Calculated properties

Task: estimate the r2SCAN with spin–orbit coupling result for MnCl2·H2O in Pnma.
Answer: magnetocrystalline anisotropy energy per unit volume 0.0082 MJ/m³ and magneto-crystalline anisotropy energy E_MCA 0.0048 meV per magnetic atom

Task: estimate the r2SCAN with spin–orbit coupling result for hole transport in Sn3As2Te2S4 in R-3m (remark: The undoped crystal's own electrons and holes change the coefficient by 10 μV/K or more up to 10¹⁸ per cm³ at 300 K, up to 10¹⁹ at 600 K and up to 10²⁰ at 900 K, and the second set's often at heavier doping and lower temperature too. Those values hang on the gap, and on giving electrons and holes the same relaxation time. r2SCAN usually makes a gap too narrow. HSE06 gives these bands a gap of 0.18 eV).
Answer: maximum S²σ/τ at 300 K 16 ×10¹⁰ W/(m K² s), maximum S²σ/τ at 600 K 42 ×10¹⁰ W/(m K² s) and maximum S²σ/τ at 900 K 57 ×10¹⁰ W/(m K² s)

Q: What does r2SCAN with spin–orbit coupling give for Sr6P3N in R-3 (remark: The undoped crystal's own electrons and holes change the coefficient by 10 μV/K or more up to 10¹⁸ per cm³ at 900 K, and the second set's often at heavier doping and lower temperature too. Those values hang on the gap, and on giving electrons and holes the same relaxation time. r2SCAN usually makes a gap too narrow; The holes are so heavy that they may hop rather than move in bands, which the calculation assumes)?
A: The intrinsic Seebeck coefficient at 600 K is -934 μV K⁻¹.

Task: estimate the r2SCAN with HSE06 band edges result for Cr on Zn's site in ZnInGaO4 in R3m.
Answer: full width at half maximum of the emission band at 300 K for electron capture at charge +3 0.65 eV

Q: What does r2SCAN+rVV10 give for LaI (lanthanum monoiodide) in P63/mmc?
A: The DOS at the Fermi level is 0.18 per eV per atom and the Sommerfeld constant without mass enhancement is 0.84 mJ/(mol K²).

Q: What does r2SCAN+rVV10 give for LaHgTc2O8 in P-3m1?
A: The principal component of the electric field gradient at the mercury site is 1.95 ×10²¹ V/m² and the EFG asymmetry parameter η at the Hg site is 0.00.

Q: What does r2SCAN give for Nd3MnGaS7 in P63?
A: The magnetic ordering temperature in the mean-field approximation with 4f moments omitted is 339 K, the Weiss constant θ without 4f-electron moments is -349 K and the bandwidth of spin-wave excitations is 35 meV.

Q: What does r2SCAN+rVV10 with HSE06 band edges give for GeSb2Te4(0001) on top of RbAlF4(001) (remark: this method missed its lab check)?
A: The Ec(GeSb2Te4) - Ec(RbAlF4) is -6.47 eV.

Task: estimate the r2SCAN+rVV10 with HSE06 band edges result for SrO(100) on top of Bi2SiO5(110) (remark: this method missed its lab check).
Answer: Ec(SrO) - Ec(Bi2SiO5) 1.47 eV

Q: What does r2SCAN with spin–orbit coupling give for Cr2N in P21/c?
A: The magnetocrystalline anisotropy energy per unit volume is 0.22 MJ/m³ and the magneto-crystalline anisotropy energy E_MCA is 0.021 meV per magnetic atom.

Task: estimate the r2SCAN shifted to the HSE06 gap result for Rb3AuSi4 in Pmmn.
Answer: direct contribution to the absorption coefficient at 589 nm 23 per μm

Q: What does r2SCAN give for Ca2NiRhO6 in C2/m?
A: The Curie–Weiss temperature is 18 K.

Q: What does r2SCAN with spin–orbit coupling give for BaSn2VF8 in P-1?
A: The magnetocrystalline anisotropy energy per unit volume is 0.020 MJ/m³ and the magneto-crystalline anisotropy energy E_MCA is 0.025 meV per magnetic atom.

Task: estimate the result of an optimally tuned hybrid with spin-orbit coupling for spinel tin nitride in Fd-3m (single point on the r2SCAN geometry).
Answer: theoretical Eg 1.56 eV
In experiments on Sn3N4 (Fd-3m), the band gap is 1.55 eV (γ, spinel).

Task: estimate the r2SCAN result for the Mössbauer signal from 193Ir nuclei in Zr4Ni3Ir in Pmm2.
Answer: QS(Ir) 4.24 mm/s, principal component of the electric field gradient at the iridium site 25.9 ×10²¹ V/m² and EFG asymmetry parameter η at the Ir site 0.63

Q: What does r2SCAN with spin–orbit coupling give for Y3AlC3 in Pmma (remark: The undoped crystal's own electrons and holes change the coefficient by 10 μV/K or more up to 10²¹ per cm³ at 300 K, up to 10²¹ at 600 K and up to 10²¹ at 900 K, and the second set's often at heavier doping and lower temperature too. Those values, of which some even have their sign reversed, hang on the overlap, and on giving electrons and holes the same relaxation time. r2SCAN can close a real gap. HSE06 gives these bands no gap)?
A: The intrinsic Seebeck coefficient along the b axis at 900 K is 3 μV K⁻¹.